DFT results

With r2SCAN+rVV10, we obtain for the BaPbHgO2Br2 (010) surface in No. 8 (8.2-Å-thick slab) a γ_surf of 0.49 J m-2. With vdW-DF-C09, we obtain for the YWN3 (010) surface in No. 40 (14.5-Å-thick slab) (remark: doubtful: it includes the strain energy of another functional's geometry) a γ_surf of 1.29 J m-2. With DFT (PBEsol), we obtain for the TaRh2Al (110) surface in No. 123 (4.1-Å-thick slab) a γ_surf of 2.58 J m-2. Calculations on the stannite CuZn2InS4 (100) surface in No. 121 (10.8-Å-thick slab) with HISS (remark: doubtful: it includes the strain energy of another functional's geometry) yield a γ_surf of 1.10 J m-2. Calculations on the (11-20) surface of KN3 in R-3m (8.3 Å film) with PET-OMat-S (machine-learned potential) yield a γ_surf of 0.16 J m-2. Calculations on the MgZr2Ir3 (101) surface in No. 123 (12.4-Å-thick slab) with r2SCAN+SOC yield a γ_surf of 2.34 J m-2. With DFT (r2SCAN), we obtain for the MgYAl4 (100) surface in No. 71 (8.9-Å-thick slab) a γ_surf of 1.16 J m-2. Calculations on the RbSbO2 (001) surface in No. 15 (4.7-Å-thick slab) with BEEF-vdW (remark: doubtful: it includes the strain energy of another functional's geometry) yield a γ_surf of 0.23 J m-2. With DFT (r2SCAN), we obtain for the potassium nitrite (010) surface in No. 14 (4.8-Å-thick slab) a γ_surf of 0.24 J m-2. Calculations on the Zr2BiO2 (101) surface in No. 139 (3.5-Å-thick slab) with SevenNet-l3i5 (machine-learned potential) yield a γ_surf of 0.83 J m-2. Calculations on the (100) surface of BaAg2Al2 in I4/mmm (6.7 Å film) with DFT (r2SCAN) yield a γ_surf of 0.75 J m-2. With MACE-MPA-0 (machine-learned potential), we obtain for the Fe2Pt2Pd5 (010) surface in No. 12 (7.6-Å-thick slab) a γ_surf of 1.78 J m-2. Calculations on the (100) surface of MgPb2S3 in Immm (7.9 Å film) with r2SCAN+rVV10 yield a γ_surf of 0.64 J m-2. Calculations on the Sc3Pt3CuGe2 (10-10) surface in No. 189 (5.7-Å-thick slab) with DFT (r2SCAN) yield a γ_surf of 1.84 J m-2. With WC, we obtain for the RbBS3 (001) surface in No. 14 (11.2-Å-thick slab) (remark: doubtful: it includes the strain energy of another functional's geometry) a γ_surf of 0.40 J m-2. With DFT (r2SCAN), we obtain for the Ca2CdSb2 (010) surface in No. 36 (8.6-Å-thick slab) a γ_surf of 0.62 J m-2. Calculations on the MnNiSn (110) surface in No. 216 (10.2-Å-thick slab) with SevenNet-0 (machine-learned potential) yield a γ_surf of 1.10 J m-2. Calculations on the TaMnPt2 (100) surface in No. 139 (7.7-Å-thick slab) with DFT (LDA) (remark: doubtful: it includes the strain energy of another functional's geometry) yield a γ_surf of 2.94 J m-2. With DFT (PBEsol), we obtain for the HgZn3S3Se (11-20) surface in No. 160 (3.9-Å-thick slab) a γ_surf of 0.30 J m-2. With HSE12s, we obtain for the FrLuSe2 (11-20) surface in No. 166 (4.1-Å-thick slab) (remark: doubtful: it includes the strain energy of another functional's geometry) a γ_surf of 0.27 J m-2. With r2SCAN+rVV10, we obtain for the titanium monoboride (110) surface in No. 62 (8.1-Å-thick slab) (remark: doubtful: it includes the strain energy of another functional's geometry) a γ_surf of 3.54 J m-2. Calculations on the (100) surface of CaRuNiGa2 in I-4m2 (8.3 Å film) with DFT (LDA) (remark: doubtful: it includes the strain energy of another functional's geometry) yield a γ_surf of 1.66 J m-2. With DFT (LDA), we obtain for the (110) surface of InSn in I41/amd (8.6 Å film) (remark: doubtful: it includes the strain energy of another functional's geometry) a γ_surf of 0.56 J m-2. With DFT (r2SCAN), we obtain for the SrMnPdAs2 (100) surface in No. 119 (6.2-Å-thick slab) (remark: doubtful) a γ_surf of 1.08 J m-2. Calculations on the CsPtF6 (11-20) surface in No. 166 (12.0-Å-thick slab) with PET-MAD-S 1.6 (machine-learned potential) yield a γ_surf of 0.12 J m-2. With DFT (LDA), we obtain for the W2RuPt (100) surface in No. 139 (7.8-Å-thick slab) (remark: doubtful: it includes the strain energy of another functional's geometry) a γ_surf of 3.84 J m-2. Calculations on the (100) surface of In3Sn in I4/mmm (7.0 Å film) with hybrid DFT (HSE06) (remark: doubtful: it includes the strain energy of another functional's geometry) yield a γ_surf of 0.38 J m-2. Calculations on the CaBiO2I (100) surface in No. 107 (8.0-Å-thick slab) with optB86b-vdW (remark: doubtful: it includes the strain energy of another functional's geometry) yield a γ_surf of 0.71 J m-2. Calculations on the TaNb6Mo2 (100) surface in No. 12 (14.6-Å-thick slab) with DFT (PBEsol) yield a γ_surf of 3.10 J m-2. With PET-OMAD-S (machine-learned potential), we obtain for the (100) surface of NbW4 in C2/m (6.5 Å film) a γ_surf of 3.63 J m-2. With DFT (r2SCAN), we obtain for the Ca3Mg4Y2 (10-10) surface in No. 164 (9.5-Å-thick slab) a γ_surf of 0.87 J m-2. Calculations on the Tl5Cl3Br2 (010) surface in No. 12 (8.8-Å-thick slab) with hybrid DFT (HSE06) yield a γ_surf of 0.11 J m-2.